Calculated properties

With r²SCAN, we obtain for a neutral lanthanum monovacancy in lanthanum scandium nitride (LaSc3N4) [#65] (relative to the pure elements, supercell of 32 atoms) (remark: doubtful: it includes the strain energy of another functional's geometry) an E_form of 7.1 eV. Calculations on neutral tellurium on the mercury site (site 2 of 2) in Cd3Hg3Se2STe3 [#8] (relative to the pure elements, supercell of 36 atoms) with PET-OMat-S (machine-learned potential) yield an E_form of 1.3 eV. With PET-OMat-S (machine-learned potential), we obtain for a neutral Sb vacancy in SbTe2I [Pmma] (32-atom cell, from the pure elements) an E_form of 0.8 eV. Calculations on neutral antimony on the arsenic site in In3Sb2As [#4] (relative to the pure elements, supercell of 24 atoms) with PBE+rVV10L (remark: doubtful: it includes the strain energy of another functional's geometry) yield an E_form of 0.2 eV. Calculations on the neutral vacancy (14-fold site) in Hg [#191] (relative to the pure elements, supercell of 27 atoms) with MACE-MPA-0 (machine-learned potential) yield an E_form of 0.1 eV. With SevenNet-l3i5+D3(BJ) (machine-learned potential), we obtain for a neutral Ga vacancy in spinel MgGa2O4 [Fd-3m] (28-atom cell, from the pure elements) an E_form of 9.2 eV. Calculations on a neutral gallium monovacancy in ordered In1.5Ga0.5O3 [#146] (relative to the pure elements, supercell of 40 atoms) with WC (remark: doubtful: it includes the strain energy of another functional's geometry) yield an E_form of 9.7 eV. With r²SCAN, we obtain for a neutral Se vacancy (site 2 of 4) in TiSnSe4 [P3m1] (24-atom cell, from the pure elements) (remark: doubtful: it includes the strain energy of another functional's geometry) an E_form of 1.6 eV. Calculations on neutral lithium in an interstitial position in zinc oxide (ZnO) [#160] (+1% biaxial (111) strain, 32-atom supercell, O-rich conditions) with GGA-PBE yield an E_form of -0.5 eV. With MACE-MPA-0 (machine-learned potential), we obtain for a neutral zirconium monovacancy in ordered Hf0.5Zr0.5NiAl [#189] (relative to the pure elements, supercell of 36 atoms) an E_form of 3.4 eV. With revTPSS, we obtain for a neutral yttrium monovacancy (site 1 of 2) in scandium yttrium aluminum nitride (Sc2Y3AlN6) [#10] (relative to the pure elements, supercell of 24 atoms) (remark: doubtful: it includes the strain energy of another functional's geometry) an E_form of 8.8 eV. Calculations on a neutral sulfur monovacancy in barium sodium sulfide (BaNa2S2) [#164] (relative to the pure elements, supercell of 30 atoms) with GGA-PBE (remark: doubtful: it includes the strain energy of another functional's geometry) yield an E_form of 4.3 eV.